Q: What does harmonic transition-state theory on optB88-vdW//rev-vdW-DF2 give for CHCHCHCC(ads) → CHCHCC(ads) + CH(ads) on Cu(111) (remark: the same calculation in rev-vdW-DF2 missed its lab check on barriers)?
A: The log10 of the forward rate constant in s⁻¹ (200 °C) is -5.0, the log10 of the forward rate constant in s⁻¹ (300 °C) is -1.9, the log10 of the forward rate constant in s⁻¹ (400 °C) is 0.3 and the log10 of the backward rate constant in s⁻¹ (300 °C, per site at unit coverages) is 9.7.

Q: What does r2SCAN+rVV10 give for polar orthorhombic (Pca21) Hf0.5Zr0.5O2 with Mg on 9.38% of the cation sites and compensating vacancies on 4.69% of the O sites (zero stress, single Zr15Hf14Mg3O61 SQS, homogeneous polarization switching via the tetragonal phase) (remark: not checked against measurements; the reversed state isn't stable)?
A: The barrier to reach the tetragonal phase is 9.0 meV per formula unit.

Task: estimate the r2SCAN+rVV10 result for the reaction [C2H5O]* + MoO2Cl2 → Cl* + [C2H5O]MoO2Cl* at a full inhibitor layer of ethanol (bound by EtOH → C2H5O* + ½ H2; 5.7 per nm²), less one molecule per cell, on bare Ru(0001) (1.57 nm² cell) (remark: not checked against measurements).
Answer: reaction energy (from the separated reactants to the adsorbed products) -2.55 eV and reaction energy (from the separated reactants to the separated products) -0.35 eV

Task: estimate the HSE06 on r2SCAN geometries result for an O atom (bonded to 1 In and 2 Ga at 1.81 to 2.15 Å) in InGaZnO4 (amorphous, low density, 5.53 g/cm³) (no defects, quench #5) (remark: such values missed their lab check; a learned potential made the glass).
Answer: quadrupole coupling C_Q of ¹⁷O 5.92 MHz